DFT results

Compound & Space group & experiment & Functional & Remark & Refractive index (RI) & Refractive index anisotropy (Δn) \\
\hline
rhombohedral LiNbO3 & R3c & refractive index 2.2 (at 1550 nm), size of the birefringence 0.09 (single crystal, at 589 nm) & HSEsol & of the electrons alone, at long wavelengths & 2.15 & 0.0511 \\